Computed values

cubic Na8 O3 S1 (Pm$\bar{3}$m); PBEsol; bulk modulus: 41 GPa
B1 PbSe, -0.8% biaxial strain in the (001) plane; LDA; computed band gap: 0.00 eV; vs measured: unstrained PbSe (halite, Fm-3m): band gap 0.27 eV
hexagonal ordered Si$_{0.5}$Sn$_{0.5}$ (P$\bar{6}$m2); HSE06; computed smallest direct gap: 0.736 eV
C40 VSi$_2$ (P6$_4$22); PW91; density of states within about 0.2 eV of the Fermi level: 0.580 states/eV per atom